Calculated properties

- tetragonal Mg2CoH5: DFT-PBE shear elastic modulus 54 GPa, E-modulus 130 GPa
- SrNiO3 (P63mc): DFT-PBE magnetic moment per atom 0.00 μB per atom
- RbCu2Sb2 (I4/mmm): r²SCAN+rVV10 cell volume per atom 24.3 Å^3/atom
- ordered Sn0.5Ge0.25Si0.25 (I-42d): DFT-r2SCAN ΔE_f 0.09 eV/atom
- (H3O)Cl5 (Cm): r²SCAN+D4 magnetic moment per atom 0.00 μB per atom
- Ni4PdPt (P4/mmm): DFT-r2SCAN cell volume per atom 12.2 Å^3/atom
- Cs3Zr2Cl9 (P63/mmc): r²SCAN+rVV10 calculated density 3.61 g/cc, energy above the lowest-energy combination of other phases 10 meV per atom, cohesion energy 4.18 eV/atom
- MnPO4 (C2/c): r²SCAN+rVV10 calculated band gap 1.05 eV
- AuCdSn3 (R-3m): DFT-r2SCAN magnetic moment per atom 0.00 μB per atom
- CaSb2Br2 (R-3m): r²SCAN+rVV10 calculated density 4.31 g/cc, energy above the lowest-energy combination of other phases 40 meV per atom, cohesion energy 3.49 eV/atom
- Mg3Sn (Pm-3m): DFT-PBE bulk modulus K 43 GPa
- BaRh2SnGe (I4mm): DFT-r2SCAN ΔE_f -0.74 eV/atom
- AlHfTaO6 (P-1): DFT-PBE calculated band gap 3.13 eV
- alpha-ThC2: DFT-r2SCAN ΔE_f -0.39 eV/atom; vs expt.: formation enthalpy = -117.2 kJ/mol (monoclinic, 298 K)
- CsRbMgBr2Cl2 (Pnma): DFT-r2SCAN magnetic moment per atom 0.00 μB per atom
- Mg2NCl (I-42d): DFT-HSE06 magnetic moment per atom 0.00 μB per atom
- K2LiFeI6 (P21/c): r²SCAN+rVV10 calculated density 4.29 g/cc, energy above the lowest-energy combination of other phases 49 meV per atom, cohesion energy 2.75 eV/atom
- Al3B2P4O16(PO4) (C2): DFT-r2SCAN cell volume per atom 12.8 Å^3/atom
- Na2CdSe2 (C2/c): DFT-HSE06 cell volume per atom 27.6 Å^3/atom
- Ba9Cr8Si4O30 (R32): r²SCAN+U ΔE_f -2.79 eV/atom
- SrFeO3 (C2/m): r²SCAN+U ΔE_f -2.20 eV/atom
- stannite Cu2ZnGeS4 (I-42m): DD-r²SCANH with spin-orbit coupling energy by which the lowest direct gap exceeds the band gap with the DD-r2SCANH functional 0.00 eV
- CePtAl4Si2 (P4/mmm): DFT-r2SCAN ΔE_f -0.69 eV/atom
- CsFeZrTe3 (Cmcm): r²SCAN+rVV10 ΔE_f -0.88 eV/atom